DFT results

Li8S3O (Pm-3m), +2.25% biaxial strain in the (001) plane by PBE0@PBE => computed energy band gap 4.62 eV